Computed values

Si, pair made of a substitutional Al impurity and a substitutional Zn impurity, charge 0, spin 1/2, about Cs symmetry, nucleus: Si with 4 Si at 2.36 to 2.37 Å, 3.82 Å from the atom with the most spin, mean of 2 alike
functional: HSE06
remark: the cell is far too small for this state; the isotropic part lacks core polarization
isotropic ²⁹Si hyperfine coupling a: -4.95 MHz
axial ²⁹Si hyperfine coupling b (A∥ = a + 2b): -2.94 MHz